{"formula": "P21/c-phase HfO2 with 3.12% of cation sites Al, 3.12% of cation sites Y and 1.56% of O sites vacant to compensate charge", "case": "zero external stress, random alloy modelled by one Hf30AlYO63 SQS", "xc": "r2SCAN", "remark": "not checked against measurements", "shortest edge of the pseudocubic cell [Å]": 5.125, "middle edge of the pseudocubic cell [Å]": 5.178, "longest edge of the pseudocubic cell [Å]": 5.282}
{"formula": "second intermediate in the aqueous cleavage of the Si-N bond of Si(NH2)(OH)2-N(SiH3)2 (a cluster model of silicon nitride) by HF2⁻ with NH4⁺", "case": "3 further explicit waters, etchant at 1 mol/L, its parts already together, associative path; at this point: adduct", "xc": "B3LYP-D4/C-PCM", "Si-N distance (bond to the leaving group) [Å]": 1.841}
{"formula": "Zn migration along the coincidence-lattice interface of Cu(111) with Si-terminated 3C-SiC(111)", "case": "13:9 lattice match, 13.9° rotation, strains of -1.4% and -1.4% in SiC", "xc": "PBEsol", "remark": "the same calculation in r2SCAN missed its lab check; an idealized interface", "energy of the substitutional Zn above the most stable state of Zn there [eV]": 0.00, "energy of the pair of substitutional Zn and a vacancy on Cu sites above the most stable state of Zn there [eV]": 1.02}
{"formula": "tantalum replacing one silicon atom 4.5 Å beneath the tetragonal MoSi2(110) surface terminated by molybdenum and silicon", "xc": "rev-vdW-DF2", "remark": "this method missed its lab check on pure metals", "substitution energy (Ta taken from solid Ta, Si returned to solid Si) [eV]": 2.13}
{"formula": "clean β-Ga2O3(010)", "case": "ordered monolayer of the sulfonic acid C6H6O3S (R-SO3H → RSO3* + H*, R = phenyl, H* on a surface anion), 2.91 molecules per square nanometre, with 2 in the computational cell", "xc": "rev-vdW-DF2", "remark": "this kind of calculation missed its lab check; such tilts were far too large", "mean tilt of the tails from the surface normal [degrees]": 55.5}
{"formula": "β-silicon nitride", "case": "substitutional Ti impurity at the Si site next to Si on the N site (Ti(Si)–Si(N)), charge +2, spin 3/2, on the N site with 3 Si at a mean 1.74 Å, about Cs symmetry, nucleus: Ti with 5 N at 2.34 to 2.75 Å and 3 Si at 2.56 to 2.66 Å, part of the defect and with the most spin", "xc": "PBEsol on HSE06 geometries", "remark": "transition-metal guests' couplings missed their lab check; the ground state is unsure; the orbital term is left out, and may be large", "axial ⁴⁷Ti hyperfine coupling b (A∥ = a + 2b) [MHz]": 0.74}
{"formula": "alpha-quartz SiO2", "sg": "P3221", "case": "C on O's site next to interstitial K, charge +1, spin 1, about C1 symmetry, nucleus: O with 2 Si at 1.61 to 1.62 Å, 2.77 Å from the atom with the most spin", "xc": "HSE06", "net p spin on the atom (in its PAW sphere) [electrons]": 0.026}
{"formula": "pristine (111) facet of Ni", "case": "ordered monolayer of the carboxylic acid C12H24O3 (R-COOH → RCOO* + ½ H2, R = 11-hydroxyundecyl), 3.85 molecules per square nanometre, with 1 in the computational cell", "xc": "BEEF-vdW on rev-vdW-DF2 geometries", "remark": "not checked against measurements; uncertain by about 0.2 μB", "change in the ferromagnetic slab's spin moment on coating [μB per molecule]": 0.1}
{"formula": "an N dangling bond (backed by two Si) with added F near the interface of Si3N4 on Si(001)", "case": "4.1 Å into the amorphous Si3N4 from interface 2", "xc": "HSE06", "remark": "one site in one model; shallow levels aren't counted; a lower structure may be missing", "stable charge across the gap of Si [e]": 0.00}
{"formula": "bare Cu(111)", "case": "Cl atom (bonded to Si, and to Cu of the surface; one of 2 alike) of intact adsorbed SiCl3, coverage 1.14 per nm²", "xc": "r2SCAN+rVV10", "bond length Cl-Si [Å]": 2.12, "bond length Cl-Cu (to the surface) [Å]": 2.72, "height above the adsorbate-free surface's top heavy atom [Å]": 2.7}
{"formula": "amorphous In-Zn mixed oxide with a molar In-to-Zn ratio of 1:5", "case": "Zn atom (bonded to 4 O at 1.94 to 2.03 Å) (the 3rd highest in coupling of 3 such), sample 6, generated by quenching, no defect introduced", "xc": "HSE06 on r2SCAN geometries", "remark": "such values missed their lab check; a learned potential made the glass", "quadrupole coupling C_Q of ⁶⁷Zn [MHz]": 12.7}
{"formula": "breaking of the Si–O bond by an aqueous H2F3⁻ ion in a Si(NH2)(OH)2-OSiH3 cluster representing silicon oxynitride", "case": "associative pathway, 3 additional explicit waters, etchant concentration 1 mol/L", "xc": "PBE0-D3(BJ)/SMD//B3LYP-D4", "remark": "this method missed its lab check; probably overstates the barrier, as another protonated group would leave first", "Gibbs energy barrier at 25 °C (largest rise from the reactants or any minimum reached first) [kJ/mol]": 45.9, "log10 of the Eyring rate per bond in s⁻¹ (25 °C, 1 mol/L of etchant)": 4.8}